Calculated properties

A phosphorus antisite on the gallium site (PGa) in 3C-GaP (charge +1, spin 1/2, about C3v symmetry, nucleus: P with 1 P at 2.25 Å and 3 Ga at 2.39 to 2.43 Å, 3.92 Å from the atom with the most spin, mean of 3 alike) was studied in HSE06 (remark: the isotropic part lacks core polarization), where its ³¹P isotropic hyperfine interaction a_iso equals 47.2 MHz and its axial hyperfine parameter b of phosphorus-31 (with A∥ = a + 2b) equals 16.6 MHz.